Computed values

Within HSE06 on r2SCAN geometries, an O atom (bonded to 2 In and 1 Zn; 3.76 Å from the defect) at an O vacancy (charge +2; the missing O was bonded to 1 In, 1 Ga and 1 Zn; nearest metals Zn at 2.3 Å, In at 2.6 Å, Ga at 2.7 Å, Zn at 3.2 Å and In at 3.4 Å) in non-crystalline InGaZnO<sub>4</sub> (remark: such values missed their lab check; a learned potential made the glass) is found to have a quadrupole coupling C_Q of ¹⁷O of 5.75 MHz.